| formula | system | functional | remark | transition level above the valence band top at a hydrostatic volume change of -1.5% (-1/-2) [eV] | transition level above the valence band top at a hydrostatic volume change of +1.5% (-1/-2) [eV] | transition level above the valence band top at -2% biaxial strain in the (001) plane (-1/-2) [eV] | transition level above the valence band top at +2% biaxial strain in the (001) plane (-1/-2) [eV] | transition level above the valence band top at -1% strain under uniaxial stress along [100] in the most favourable orientation (-1/-2) [eV] | transition level above the valence band top at +1% strain under uniaxial stress along [100] in the most favourable orientation (-1/-2) [eV] |
|---|---|---|---|---|---|---|---|---|---|
| 4H-SiC | complex formed by a vanadium atom occupying a Si lattice site and a Si vacancy, in its lowest form at each charge | HSE06 | the spin is unsure; not checked against measurements | 2.398 | 2.392 | 2.491 | 2.142 | 2.348 | 2.336 |